r2SCAN predicts that BaSnO3 (Pm-3m) (cubic perovskite structure, in tension along [100], other stresses relaxed) (remark: past the first instability in r2SCAN) has a minimum Sn–O distance at maximum stress among atoms that are neighbors in the unstrained crystal of 1.99 Å, a longest Sn-O distance at maximum stress among pairs that are neighbours in the undeformed lattice of 2.53 Å, a minimum Ba–O distance at maximum stress among atoms that are neighbors in the unstrained crystal of 2.82 Å and a longest Ba-O distance at maximum stress among pairs that are neighbours in the undeformed lattice of 3.22 Å.